Simulation summary

dried amorphous SiO₂ surface with strained, exposed Si and a free OH density of 1.4 nm⁻², surface Si atom (bonded to 3 O, and to O of the adsorbate; 1.5 Å below the adsorbate-free surface's top heavy atom) beside reacted BuPO3H2 (split into C4H10O3P (on Si) and H (on O)), 0.69 nm⁻² coverage by r2SCAN+rVV10 (remark: one small patch, and a learned potential made the glass; the surface is metastable, as it has a lower form; other products may be lower) → shortest Si–O bond length 1.61 Å, longest Si-O bond distance 1.63 Å, bond length between surface Si and adsorbate O 1.65 Å